glassy TeO$_2$, reaction Te-O + H2O → Te-OH + H-O of one molecule with one Te-O bond, bare site, one Te–O bond (2.13 Å, Te–O–Te angle 112°) chosen for a low-lying TS, with 4 O around the Te to be attacked and 2 Te around the leaving O | r2SCAN+rVV10 (remark: a learned potential made the glass) | Bader charge on the attacked Te atom: 2.31 e | Bader charge of the leaving oxygen: -1.16 e